Simulation summary

1. gallium(III) nitride [P6$_{3}$mc], (10$\bar{1}$0) cleavage with H occupying interstitial sites on the fracture plane, wurtzite structure, 3.02 H per nm² or 1 per 2 primitive cells of the plane, neutral cell, cut between atomic planes 1.84 Å apart, with Ga and N outermost on both sides: r2SCAN (remark: on a k-mesh that may miss the band edges) calculated energy gap E$_{g}$ with the separation across the cleavage plane rigidly increased by 0.25 Å 0.00 eV, calculated energy gap E$_{g}$ with the separation across the cleavage plane rigidly increased by 0.45 Å 0.00 eV, calculated energy gap E$_{g}$ with the separation across the cleavage plane rigidly increased by 0.65 Å 0.00 eV, calculated energy gap E$_{g}$ with the separation across the cleavage plane rigidly increased by 0.9 Å 0.00 eV, calculated energy gap E$_{g}$ with the separation across the cleavage plane rigidly increased by 1.4 Å 0.00 eV, calculated energy gap E$_{g}$ with the separation across the cleavage plane rigidly increased by 2.2 Å 0.00 eV
2. magnesium aluminum oxide [Fd$\bar{3}$m], decohesion between adjacent (111) planes, spinel structure, cut between atomic planes 0.58 Å apart, with Mg outermost on one side and Al on the other: r2SCAN (remark: on a k-mesh that may miss the band edges) calculated energy gap E$_{g}$ with the separation across the cleavage plane rigidly increased by 0.15 Å 5.85 eV, calculated energy gap E$_{g}$ with the separation across the cleavage plane rigidly increased by 0.3 Å 5.30 eV, calculated energy gap E$_{g}$ with the separation across the cleavage plane rigidly increased by 0.45 Å 4.64 eV, calculated energy gap E$_{g}$ with the separation across the cleavage plane rigidly increased by 0.6 Å 3.90 eV, calculated energy gap E$_{g}$ with the separation across the cleavage plane rigidly increased by 0.8 Å 2.89 eV, calculated energy gap E$_{g}$ with the separation across the cleavage plane rigidly increased by 1.05 Å 1.71 eV